According to r2SCAN, W2CoNi4Cu (P4/mmm) has a computed energy gap of 0.00 eV.
According to DD-RSH-CAM, BaReF6 (R-3m) has a computed energy gap of 7.69 eV.